DFT results

Crystal & Symmetry & lab value & Method & Remark & Result \\
\hline
PtSi(011) with a Cu(111) overlayer & - & - & r²SCAN+rVV10 & - & work of separation 2.79 J/m²; shortest distance across 2.20 Å; contact potential -0.0669 eV \\
Fm-3m TaN(100) on P63/mmc BN(0001) & - & - & r²SCAN+rVV10 with HSE06 band edges & this method failed a lab check: a barrier's change between two metals on one substrate & electron barrier 1.11 eV; hole barrier 4.41 eV \\
BaS(100) covered by cubic TaN(100) & - & - & r²SCAN+rVV10 with HSE06 band edges & this method failed a lab check: a barrier's change between two metals on one substrate & electron barrier 0.111 eV; hole barrier 2.95 eV \\
hexagonal ZnS(0001)A [4H polytype] on AgScSe2(10-10) & - & - & r²SCAN+rVV10 with HSE06 band edges & - & valence offset (film less substrate) -1.74 eV; conduction offset (film less substrate) 0.352 eV \\
BaS(100) on CdZnTe2(100) [zincblende (110)], lattice match 2 & - & - & r²SCAN+rVV10 with HSE06 band edges & - & valence offset (film less substrate) -1.27 eV; conduction offset (film less substrate) 0.264 eV \\
hexagonal GaN(11-20) on Rb2HgO2(101) & - & - & r²SCAN+rVV10 with HSE06 band edges & - & valence offset (film less substrate) 0.673 eV; conduction offset (film less substrate) 0.479 eV \\
P63/mmc Ti2GaC(0001) on P63mc AlN(10-10), fit 4 & - & - & r²SCAN+rVV10 & - & shortest distance across 2.09 Å; interface dipole 1.13 eV \\
K2PdCl4(100) with an InSe(0001) (P63/mmc) overlayer & - & - & r²SCAN+rVV10 & - & work of separation 0.159 J/m²; shortest distance across 3.38 Å; interface dipole 0.665 eV \\
CaWO4(001) on CaNb2O6(010) & - & - & r²SCAN+rVV10 with HSE06 band edges & - & valence offset (film less substrate) 0.0325 eV; conduction offset (film less substrate) 0.329 eV \\
CdTe(111)A on Ca2Ge(001), lattice match 3 & - & - & r²SCAN+rVV10 with HSE06 band edges & - & valence offset (film less substrate) -1.20 eV; conduction offset (film less substrate) -0.601 eV \\
Cmcm Al2TiO5(010) on P-4m2 AlInP2(100) [zincblende (110)] & - & - & r²SCAN+rVV10 & - & work of separation 0.654 J/m²; shortest distance across 1.70 Å; interface dipole 0.542 eV \\
In0.4375Ga0.5625As0.9375Sb0.0625/Al0.125Ga0.875As0.625Sb0.375 on InP(001) & - & - & HSE06 with spin–orbit coupling & - & electron barrier from the first layer into the second 0.465 eV; hole barrier from the first layer into the second -0.195 eV; theoretical first layer's gap 0.539 eV; theoretical second layer's gap 0.809 eV \\
Cr(110)/LaScO3(100) (orthorhombic perovskite type) stack & - & - & r²SCAN+rVV10 with HSE06 band edges & - & electron barrier 1.46 eV \\
Ba2CaWO6(101) on hexagonal MoTe2(0001) & - & - & r²SCAN+rVV10 with HSE06 band edges & - & valence offset (film less substrate) -0.212 eV; conduction offset (film less substrate) 2.82 eV \\
Fm-3m KCl(100) on P213 FeSi(100), fit 3 & - & - & r²SCAN+rVV10 & - & work of separation 0.404 J/m²; shortest distance across 2.52 Å; interface dipole -1.79 eV \\
R3m MoS2(0001) on R-3 Y6WO12(11-20) & - & - & r²SCAN+rVV10 & - & work of separation 0.458 J/m²; shortest distance across 2.94 Å; interface dipole 0.559 eV \\
Zn2SiO4 & Fd-3m, no. 227 & Zn2SiO4 (willemite, R-3): band gap = 5.4 eV & TASK & - & theoretical band gap 4.37 eV \\
Fm-3m ThO2(110) on F-43m ZnS(110) & - & - & r²SCAN+rVV10 with HSE06 band edges & - & valence offset (film less substrate) -1.88 eV; conduction offset (film less substrate) 0.743 eV \\
LaRhO3(100) with a CuBr(110) overlayer, lattice match 2 & - & - & r²SCAN+rVV10 & - & work of separation 1.33 J/m²; shortest distance across 1.84 Å; interface dipole -0.821 eV \\
Fm-3m BaS(100) on F-43m ScAuSn(110), fit 2 & - & - & r²SCAN+rVV10 with HSE06 band edges & - & valence offset (film less substrate) -2.91 eV; conduction offset (film less substrate) 0.00384 eV \\
cubic SrZrO3(100) with a Ru(10-10) overlayer & - & - & r²SCAN+rVV10 & this method failed a lab check: work of separation & work of separation 2.19 J/m² \\
Hf2Os3Ge & R-3m, no. 166 & - & r2SCAN & - & theoretical band gap 0.00 eV \\
Pm-3m TbHg(110) on F-43m ZnS(110) & - & - & r²SCAN+rVV10 & this method failed a lab check: work of separation & work of separation 1.80 J/m² \\
SnO2(100) covered by Au(110), lattice match 2 & - & Au on SnO2: Schottky barrier for electrons = 0.98 eV (298 K, photoresponse) & r²SCAN+rVV10 with HSE06 band edges & this method failed a lab check: a barrier's change between two metals on one substrate & electron barrier -0.245 eV; hole barrier 3.10 eV \\
TiRh4Al & P4/mmm, no. 123 & - & r2SCAN & - & density 9.78 g/cm³; cohesive energy 5.79 eV/atom; states at Fermi level 0.595 per eV per atom \\
WSe2(0001) with a HfSiO4(100) overlayer & - & - & r²SCAN+rVV10 & - & work of separation 0.379 J/m²; shortest distance across 3.04 Å; interface dipole 0.180 eV \\
Fm-3m Na2S(110) on Fm-3m Na2Se(110), fit 3 & - & - & r²SCAN+rVV10 with HSE06 band edges & - & valence offset (film less substrate) -0.527 eV; conduction offset (film less substrate) 0.112 eV \\
Nb(110)/Ca-terminated CaZrO3(010) (orthorhombic perovskite type) stack & - & - & r²SCAN+rVV10 & - & spacing 2.39 Å \\
LaInO3(100) with a SrHfO3(001) overlayer & - & - & r²SCAN+rVV10 & - & work of separation 2.92 J/m²; shortest distance across 2.08 Å; interface dipole -0.0174 eV \\
MoSe2(0001) with an InF3(01-12) overlayer & - & - & r²SCAN+rVV10 & - & work of separation 0.254 J/m²; shortest distance across 2.99 Å; interface dipole 0.194 eV \\
F-43m GaP(100) on P4/nmm BiOCl(001) & - & - & r²SCAN+rVV10 & - & work of separation 0.474 J/m²; shortest distance across 2.82 Å; interface dipole 0.205 eV \\
AlN(10-10) with a fcc Co(100) overlayer & - & - & r²SCAN+rVV10 & this method failed a lab check: work of separation & work of separation 2.39 J/m² \\